Task: estimate the r2SCAN+SOC result for substitutional W on the Zr site in ZrS (No. 129) (1 of 16 replaced) (remark: doubtful: it includes the strain energy of another functional's geometry).
Answer: substitution energy E_sub 3.5 eV

Task: estimate the r2SCAN result for substitutional Se on the Te site (next to 3 Hf) in a sheet of ordered Hf0.75Ti0.25Te2 (1 of 24 replaced).
Answer: substitution energy E_sub -0.8 eV

Task: estimate the HSE06 result for Pt substituting for In in alpha′-Ag3In (Pm-3m) (1 in 8) (remark: doubtful).
Answer: substitution energy E_sub 0.0 eV

Task: estimate the PBEsol result for substitutional Ag on the Hg site (next to 1 Cl and 1 P) in Hg2PCl2 (No. 12) (1 of 12 replaced).
Answer: substitution energy E_sub 0.9 eV